{"formula": "Ga₁₀AlInP₁₀As₂", "sg": "P1", "xc": "HSE06 hybrid DFT", "computed maximum gap around the Fermi energy [eV]": 1.202, "computed gap between the highest occupied and lowest unoccupied levels [eV]": 1.202}
{"formula": "Na₂TaNbO₆", "sg": "P4/m", "xc": "MACE-MPA-0 (machine-learned potential)", "remark": "doubtful: the cell and its end members may not have kept one structure", "alloy formation enthalpy from the P4/mbm parent compounds NaTaO₃ and NaNbO₃ [meV/atom]": -1.342}